Compound	Case	Functional	Remark	Result
a-SiO2 (4.1 OH/nm²)	reaction O-H* + Ru(acac)3 → O-Ru(acac)2* + Hacac (Ru(acac)3 = tris(acetylacetonato)ruthenium) at a full inhibitor layer of (dimethylamino)trimethylsilane (bound by SiMe3(NMe2) + H* → SiC3H9* + C2H7N; 2.8 per nm²), less one molecule per cell,, lateral cell area: 1.45 nm²	r2SCAN+rVV10	not checked against measurements; one patch of a glass that a learned potential made; the slab has a lower form; the top may be a constrained point on the way into the layer	transition-state energy relative to the separated reactants 0.86 eV
polar Pca2₁ ZrO2 with cation-site fractions of 3.12% In and 3.12% Nb	no applied stress, Zr30InNbO64 quasirandom supercell (one configuration), homogeneous reversal via polar-spacer layer interchange	LDA	not checked against measurements	relative energy of the reversed state (initial state = 0, dopants not redistributed) -0.3 meV per formula unit; Ps = ΔP/2 along the c axis 56.4 μC/cm²
sublimation 1/2 Ga2(C7H10NO)2(Me)4(s) → GaC9H16NO(g) (C7H10NO has SMILES [O-]N=C1CC2CCC1C2)	crystalline molecular solid, C2/c symmetry, primitive-cell Z = 2	rev-vdW-DF2	this method missed its lab check on differences between like compounds; this functional's sublimation energies depend on the pseudopotentials	energy of sublimation in the static-lattice approximation 164.7 kJ mol⁻¹; latent heat of sublimation at 298 K, estimated by subtracting 2RT from the static energy 159.7 kJ mol⁻¹
clean Ru(0001) surface	RuO4 adsorbed on a full inhibitor layer of pivalic acid (bound by tBuCOOH → C5H9O2* + ½ H2; 3.8 per nm²), lateral cell area: 1.57 nm²	rev-vdW-DF2//r2SCAN+rVV10	not checked against measurements; its electronic state is in doubt; the inhibitors move aside, over an unknown barrier	adsorption energy of the intact molecule, negative when bound -4.02 eV
wurtzite GaN with La on 33.3% of the cation sites	(0001) film at 0% biaxial strain, one quasi-random Ga32La16N48 cell	r2SCAN+rVV10	not checked against measurements	piezoelectrically stiffened longitudinal sound velocity along the c axis 5.88 km/s
Cl⁻ production by DEA to gas-phase SnCl2(OH)2 with SnCl(OH)2 as the neutral fragment	-	r2SCAN-D4//ωB97X-D3(BJ)	not checked against measurements	thermodynamic threshold energy at 0 K -0.01 eV
Cl segregated at the Σ3 (111)[1-10] symmetric tilt grain boundary in fcc Rh	solute coverage of one atom per 0.75 nm²	PBEsol	only its sign in r2SCAN was checked against measurements	Rice-Wang change in work of separation per solute atom, solute left in its as-cleaved position (negative if embrittling) -3.37 eV
slab model of the orthorhombic Pca21 HfO2 (101) surface (free-standing, 8 cation layers)	polar axis c, in-plane lattice relaxed, with areas as cut, with 1 × (OH⁻ added on the positive face and H⁺ added on the negative face) per 36 Å² cell	LDA on r2SCAN+rVV10 geometries	not checked against measurements; sensitive to the arrangement of H	vacuum level offset ΔE_vac (positive polar face minus negative polar face) -0.03 eV